Simulation summary

Crystal, Space group, System, Theory, Remark, Result
SrCaIr4Ge4, Cmmm, -, HSE06, -, bulk modulus 121 GPa
rubidium lithium iridium bromide Rb2LiIrBr6, "P-3m1, No. 164", in the unit cell of Cs2LiIrBr6, r2SCAN, -, lowest optical phonon at the zone centre (negative if imaginary) 15.70 cm⁻¹; mean electronic relative permittivity 3.149; long-wavelength refractive index (mean over directions) 1.774; birefringence (extraordinary less ordinary index) 0.001
TiMoAu intermetallic, "P4/nmm, No. 129", in the unit cell of TiNbAu, r2SCAN, -, "resistivity times mean free path, ρλ (along c) 18.54 10⁻¹⁶ Ω m²"
MgZn3Se2Te2, "P3m1, No. 156", -1.2% (0001) biaxial strain, PBEsol, -, "energy relative to the unstrained cell 2.320 meV/atom; mean in-plane stress, positive in tension -1.202 GPa"
strontium magnesium hydride SrMg2H6, "P-31m, No. 162", "-2.25% biaxial strain parallel to (11-20), zero out-of-plane strain", r2SCAN, without LO-TO splitting, highest zone-center phonon frequency 1399 cm⁻¹
In3P2As, "P-3m1, No. 164", uniaxial strain ∥ [0001]: +1%, r2SCAN, -, resistivity at 300 K 48.7 μΩ cm
Au4AgIn intermetallic, "C2/m, No. 12", -, PBEsol, -, lowest optical phonon at the zone centre (negative if imaginary) 54.83 cm⁻¹; electron-phonon coupling constant λ 0.360; electrons' mean free path at 300 K 13.66 nm
Ni2Cd3 intermetallic, "P-3m1, No. 164", -, PET-OMat-S (machine-learned potential), without LO-TO splitting, highest zone-center phonon frequency 203 cm⁻¹
In3Al3P5Sb, "Cm, No. 8", -, vdW-DF3-opt1, doubtful: it includes the strain energy of another functional's geometry, formation energy -0.33 eV per atom
magnesium zinc oxide MgZnO2, "I41/amd, No. 141", -, MACE-MPA-0 (machine-learned potential), -, volume 9.9 Å³ per atom
stannite Cu2HgSnS4, -, uniaxial strain ∥ [110]: -2%, PET-OMat-S (machine-learned potential), -, volume 21.7 Å³ per atom
CaPtGe, Imm2, at 1.5 GPa, PBEsol, without LO-TO splitting, highest zone-center phonon frequency 240 cm⁻¹
WPdNi4 intermetallic, "F-43m, No. 216", -, PET-OMat-S (machine-learned potential), -, formation energy -0.07 eV per atom
SnGeSi6, "P-42m, No. 111", -, PET-OMAD-S (machine-learned potential), -, volume 21.9 Å³ per atom
rubidium gold chloride Rb2AuCl, "R-3m, No. 166", -, TPSS, -, formation energy -1.03 eV per atom
KRbLaAsSe4, "P2/m, No. 10", -, PBEsol, -, mean electron effective mass 0.26 electron masses
AgIn3As2Te2, "P-4m2, No. 115", -, PBEsol, -, shear modulus (Hill average) 18.38 GPa; Young's modulus (Hill average) 49.08 GPa; elastic constant C11 77.49 GPa; elastic constant C12 29.39 GPa; elastic constant C13 41.53 GPa; elastic constant C33 66.65 GPa
silver aluminum tin sulfide AgAlSnS4, "I-4, No. 82", -, HSE06, -, calculated band gap 2.79 eV
sanmartinite (zinc tungstate), -, "+2.4% uniaxial deformation along [001], cell otherwise fixed", GW (G0W0@HSE06), -, calculated band gap 4.90 eV
silver cadmium chloride AgCdCl3, "C2/m, No. 12", -, DD-RSH-CAM, -, calculated band gap 5.00 eV
cesium zinc bismuth arsenide CsZn4BiAs2, "P4/mmm, No. 123", uniaxial strain ∥ [001]: -2%, HISS, without LO-TO splitting, highest zone-center phonon frequency 223 cm⁻¹
Pd4GeSi, "P4/mmm, No. 123", -, MACE-MPA-0 (machine-learned potential), -, shear modulus (Hill average) 36.82 GPa; Young's modulus (Hill average) 100.9 GPa; elastic constant C11 180.7 GPa; elastic constant C12 102.6 GPa; elastic constant C13 111.3 GPa; elastic constant C33 159.5 GPa
As2SSe2, "R-3m, No. 166", -, PBEsol on HSE06 bands + spin-orbit coupling, -, "electron mobility at 300 K (mean over directions) 473.3 cm²/(V s); electron mobility at 300 K (in the basal plane) 603.8 cm²/(V s); electron mobility at 300 K (along c) 212.3 cm²/(V s); electron mobility at 300 K (in the strained plane, on average) 603.8 cm²/(V s); electron mobility at 300 K (normal to the strained plane) 212.3 cm²/(V s); hole mobility at 300 K (mean over directions) 117.5 cm²/(V s)"
Ga2SeTe2, Imm2, -, LAK, doubtful, mean electron effective mass 0.31 electron masses